At the rev-vdW-DF2//r2SCAN+rVV10 level, the reaction In* + 3 F* + 2 Hacnac(g) → In vacancy + InF(acnac)2(g) + 2 HF(g) (acnac = 4-iminopent-2-en-2-olate) at a top In atom (originally bonded to 6 F) on InF<sub>3</sub>(01-12) (lateral cell area of 1.17 nm²) (remark: r2SCAN+rVV10 missed its lab check on which materials etch) shows an overall energy of reaction per atom etched of 3.26 eV. According to ωB97M-V/SMD//B3LYP-D4, the first intermediate in the cleavage of the In–P bond of the InP cluster model In(OH)<sub>2</sub>(H<sub>2</sub>O)-PH<sub>2</sub> by HF in aqueous solution (4 further explicit waters, etchant at 1 mol/L, a path on which the metal first binds the new group; at this point: with the bond whole and no new group other than water on the metal) has a Wiberg bond index of the In–P bond to the leaving group of 0.45, a central In atomic charge (IAO) of 1.48 e and an IAO partial charge of the leaving phosphorus atom of 0.20 e. According to DD-r2SCAN, a tungsten interstitial in baddeleyite-type HfO<sub>2</sub> (N↑ − N↓ equivalent to 1 μB at q = +5 and 0 μB at q = +4) (remark: the spin is unsure; an unsure charge correction; such values missed their lab check) has an E(q = +5, R<sub>eq</sub> of q = +4) − E(q = +5, R<sub>eq</sub> of q = +5) of 0.86 eV, a Huang–Rhys factor on the q = +5 potential energy surface, starting from the q = +4 structure of 19, an effective harmonic phonon energy of the q = +5 potential energy curve in the +5/+4 configuration coordinate diagram of 36 meV, an E(q = +4, R<sub>eq</sub> of q = +5) − E(q = +4, R<sub>eq</sub> of q = +4) of 0.88 eV, a Huang–Rhys factor on the q = +4 potential energy surface, starting from the q = +5 structure of 20 and an effective harmonic phonon energy of the q = +4 potential energy curve in the +5/+4 configuration coordinate diagram of 37 meV. According to RPBE//rev-vdW-DF2, the reaction Co(tmeda)Cl2* → Co(tmeda)Cl* + Cl* on Si-terminated CoSi2(111) precovered with 8.1 H per nm² (1.49 nm² cell, tmeda: tetramethylethylenediamine) (remark: an adsorbed state may be short-lived; it may split as it lands; the layer has a lower arrangement that the search missed; the barrier may be far too high, as the path may not begin at the reactant's lowest pose; the barrier may be far too high, as the top wasn't joined to the reactant; no saddle, as the path falls straight to the products) has an E<sub>a</sub> along the proposed path (from the adsorbed reactant) of 0.31 eV. According to r2SCAN+rVV10 on rescaled r2SCAN geometries, Cl bound to the Si vacancy in nickel silicide (Ni<sub>3</sub>Si) (Pm-3m, #221) (chlorine absorbed from gaseous Cl<sub>2</sub> at a site bordered by 12 Ni, counting the cost of creating the vacancy by moving one Si to its elemental phase) (remark: not checked against measurements) has a dissolution energy neglecting zero-point vibrations of 4.45 eV and a dissolution energy with r2SCAN zero-point correction of 4.45 eV. According to DFT-HSE06, interstitial oxygen in bixbyite Y<sub>2</sub>O<sub>3</sub> (N↑ − N↓ equivalent to 1 μB at q = +1 and 0 μB at q = 0) (remark: the host also self-traps holes; such energies were too low in their lab check) has a vertical photoionisation energy for hole release from charge state +1 of 2.41 eV. According to r2SCAN ΔSCF on r2SCAN+rVV10 geometries, a C atom (bonded to 3 H and N; C-N 1.46 Å; one of 5 alike) of intact adsorbed SiH(NMe2)3 on clean C54 TiSi<sub>2</sub>(001) surface (θ = 0.64 nm⁻²) (remark: its lab check passed, but had no case like this; the thin slab distorts; the surface is metastable, as it has a lower form; the hole is probably overscreened in this small cell) has a C 1s core-level binding energy relative to E<sub>F</sub> (calibrated against one experimental peak) of 286.48 eV. At the DFT-PBEsol level, the band of the bend of OH bonded to Si (the higher in wavenumber of 2 such; one mode per cell) at the reacting site after the step O-H* + SiMe3Cl → O-SiMe3* + HCl on a-SiO<sub>2</sub> surface at a coverage of 4.1 OH/nm² (lateral cell size 1.5 nm²) (remark: such values missed their lab check in r2SCAN+rVV10; one small patch, and a learned potential made the glass; the product may have lower forms) shows a ν̃_harm of 1189 cm-1. According to DD-RSH-CAM, manganese on the zinc site in ordered Mg<sub>0.5</sub>Zn<sub>0.5</sub>O (Pmc2<sub>1</sub>, #26) (alloy with ordered site occupancies) has a Mn–O nearest-neighbour bond length for charge +2 of 1.76 Å, a distance of the Mn atom from the lattice site, charge +2 of 0.05 Å, a Mn–O nearest-neighbour bond length for charge +1 of 1.80 Å, a distance of the Mn atom from the lattice site, charge +1 of 0.02 Å, a Mn–O nearest-neighbour bond length for charge 0 of 2.04 Å and a distance of the Mn atom from the lattice site, charge 0 of 0.01 Å. At the r2SCAN on HSE06 geometries level, magnesium on the gallium site next to the arsenic vacancy in gallium arsenide (GaAs) (charge +1, spin 1/2, about C3v symmetry, nucleus: Ga with 4 As at 2.46 to 2.48 Å, 3.82 Å from the atom with the most spin, mean of 6 alike) (remark: this charge is never the stable one; not fully relaxed; the isotropic part lacks core polarization; in a test radical the isotropic part was over 25% off the all-electron value) shows an isotropic hf interaction constant a of ⁶⁹Ga of 34.0 MHz and an axial hyperfine coupling constant b of ⁶⁹Ga (with A∥ = a + 2b) of 2.03 MHz. At the RPBE ΔSCF on r2SCAN+rVV10 geometries level, a C atom (in CH3Al; bonded to 3 H and Al) of the adsorbed product of the step AlMe2* → AlMe* + Me* (earlier: AlMe3 monomer dissociates at its bond to Me) on clean Al(111) surface (θ = 0.91 nm⁻²) (remark: not checked against measurements; the product may have lower forms) shows a ΔBE(C 1s) vs. C bonded to 3 H and Al in AlMe3(g) (adsorbate-free surface work function added) of -1.73 eV. At the transition-state theory on RPBE with r2SCAN+rVV10's prefactor level, a single W adatom on Ga-substituted Mo(110) (Ga in 1/4 of the top layer) (remark: not checked against measurements; the added element's arrangement is assumed) shows a Γ<sub>hop</sub> per path in the easiest direction at 25 °C of 2.8e-14 s⁻¹, a Γ<sub>hop</sub> per path in the easiest direction at 100 °C of 4.2e-09 s⁻¹, a Γ<sub>hop</sub> per path in the easiest direction at 250 °C of 0.0033 s⁻¹ and a Γ<sub>hop</sub> per path in the easiest direction at 400 °C of 6.1 s⁻¹. At the DFT-r2SCAN level, a carbon interstitial in monoclinic ZrO<sub>2</sub> (total magnetic moment 0 μB for q = +4 and 1 μB for q = +3, metastable configuration at q = +3) (remark: one charge is never the lowest (negative U); the host also self-traps holes; such barriers missed their lab check, and real ones can be far lower) shows a ΔE<sub>b</sub> for hole capture, q = +3 (classical, from potential energy curves along the configuration coordinate) of 0.02 eV and a Marcus hole-capture barrier, q = +3 of 0.07 eV. According to r2SCAN on HSE06 geometries, nickel on the silicon site in β-SiC (3C polytype, charge +1, spin 1/2, about C3v symmetry, nucleus: C with 4 Si at 1.88 to 1.89 Å, 4.72 Å from the atom with the most spin, mean of 3 alike) (remark: in a test radical the isotropic part was over 25% off the all-electron value) has a carbon-13 contact hyperfine coupling of 10.8 MHz and an anisotropic ¹³C HFC A<sub>aniso</sub> (A∥ = A<sub>iso</sub> + 2A_aniso) of 2.84 MHz. According to HSE06 ΔSCF on r2SCAN+rVV10 geometries, a surface Zn atom (bonded to 3 O, and to I of the adsorbate; 0.1 Å below the adsorbate-free surface's top heavy atom; one of 2 alike) beside reacted SiH2I2 (split into H2ISi (on O and Zn) and I (on Zn)) on pristine (10-10)-oriented slab of wurtzite-phase ZnO (θ = 0.75 nm⁻²) (remark: its lab check passed, but had no case like this; its calibration, in a metal, may not carry over; other products may be lower) has a BE(Zn 2p3/2) relative to E<sub>vac</sub> of the surface prior to adsorption (single-line experimental calibration) of 1026.92 eV. According to RPBE on r2SCAN geometries, titanium diffusing by the vacancy mechanism in molybdenum carbide (Mo<sub>2</sub>C) (Pbcn, #60) (substituting for Mo, with an Mo vacancy partner, cell setting a < c < b, rich conditions bounded by the elemental phases or by spontaneous vacancy formation, other compounds neglected) (remark: the same calculation in r2SCAN missed its lab check; diffusion in real samples may be far faster) has an activation energy of diffusion with equilibrium vacancies, Mo-rich of 5.05 eV and an activation energy of diffusion with equilibrium vacancies, C-rich of 4.78 eV.